First-principles data

r2SCAN+rVV10 predicts that AgSbP2Se6 (P21) has a magnetic moment of 0.0 μB/atom. DFT (r2SCAN) gives ScSCl (Pmmn) a magnetic moment of 0.0 μB/atom. r2SCAN+rVV10 gives In2ICl (R-3m) a magnetic moment of 0.0 μB/atom. r2SCAN+rVV10 gives K2PdAs (Cmcm) a magnetic moment of 0.1 μB/atom. DFT (r2SCAN) gives Yb3AlN (Pm-3m) (remark: the magnetic order is undecided) a magnetic moment of 0.0 μB/atom. DFT (r2SCAN) gives caesium tetraiodoferrate(III) (I-4) a magnetic moment of 0.0 μB/atom. DFT (r2SCAN) predicts that IrV3B4 (P-6m2) has a magnetic moment of 0.0 μB/atom. DFT (r2SCAN) gives MgCaSi2P4 (I-4) a magnetic moment of 0.0 μB/atom. DFT (r2SCAN) predicts that Ga6MgCaB2 (P3m1) has a magnetic moment of 0.0 μB/atom. DFT (r2SCAN) predicts that dilithium cyanamide (I4/mmm) has a magnetic moment of 0.0 μB/atom. DFT (r2SCAN) gives pyrochlore Ta2Sn2O7 a magnetic moment of 0.0 μB/atom. r2SCAN+rVV10 predicts that Ru2Y2I (P63/mmc) (remark: the magnetic order is undecided) has a magnetic moment of 0.2 μB/atom. DFT (r2SCAN) predicts that OsFeTiSi (P4/nmm) has a magnetic moment of 0.0 μB/atom. DFT (r2SCAN) predicts that IrAcB (Cmce) has a magnetic moment of 0.0 μB/atom. DFT (r2SCAN) gives CsAg(OH)2 (C2) a magnetic moment of 0.0 μB/atom. DFT (r2SCAN) gives RhPaP (P63/mmc) a magnetic moment of 0.0 μB/atom.